According to PET-MAD-S 1.6 (machine-learned potential), a neutral Mg vacancy in MgAg2Cu [I-4m2] (36-atom cell, from the pure elements) has an E_form of 1.58 eV.
At the OFR2 level, a Tl_In center in MgRh₃In₂ [P4/mmm, tetragonal] (1/8 substitution) (remark: doubtful: it includes the strain energy of another functional's geometry) shows a ΔE_sub of 1.20 eV.
At the MS-PBEl level, BaCa₆ [R3̄, rhombohedral] shows a theoretical Eg of 0.00 eV.
According to HSEsol, a (001)-oriented ScPtIn₂ surface [Cmcm, orthorhombic] (film 7.6 angstroms in thickness) has a density of states within about 0.2 eV of the Fermi energy of 0.437 states/eV per atom.
According to MACE-MPA-0 (machine-learned potential), Hf5In3 [P4/mmm] has an isotropic shear modulus μ (Hill approximation) of 46.69 GPa, a Young's modulus (Voigt–Reuss–Hill average) of 120.4 GPa, an elastic modulus C11 of 179.3 GPa, an elastic modulus C12 of 47.32 GPa, an elastic modulus C13 of 77.39 GPa and an elastic modulus C33 of 108.4 GPa.
At the AM05 level, a neutral K vacancy in RbKAgP [P21/m] (32-atom cell) (remark: doubtful: the moment doesn't fit the electron count, so bands are partly filled on this k-mesh) shows a cell spin magnetic moment of 0.740 Bohr magnetons and a maximum site-projected spin moment of 0.185 Bohr magnetons.
At the BEEF-vdW level, a (110)-oriented In₂SbSe surface [P4/mmm, tetragonal] (film 5.9 angstroms in thickness) (remark: doubtful) shows a work function φ of 4.89 eV.
According to DFT (r2SCAN), a Cl_O center (site 1 of 2) in trirutile WV₂O₆ (1/24 substitution) has an a of 4.701 Å, a cell length c of 8.878 Å, a mean dopant–neighbour distance over the 3 closest atoms of 2.312 Å and a volumetric strain based on volume per atom of 3.578 %.
According to DFT (PBEsol), a (100) film of Ni2AgSn (about 9 Å thick ({0001} on the underlying hexagonal axes), with Bi for the outermost Sn) has a work function φ of 4.30 eV.
At the hybrid DFT (HSE06) level, a Sb_Mo center in MoVSe₂Te₂ [P3m1, trigonal] (1/4 substitution) (remark: doubtful: it includes the strain energy of another functional's geometry) shows a ΔE_sub of 3.79 eV.
At the DFT (r2SCAN) level, Ru₅Ni₂ [R3̄m, rhombohedral] shows a ΔHf of 0.17 eV atom⁻¹.
At the DFT (PBEsol) level, IrCoGe4 [P4/mmm] shows an elastic modulus C33 of 206.0 GPa, an elastic modulus C44 of 38.48 GPa, a Poisson's ratio (Hill) of 0.386, a polycrystalline longitudinal sound velocity of 4.543 km/s, a transverse elastic wave velocity in the polycrystal of 1.955 km/s and a θD from the mean sound velocity of 261.8 K.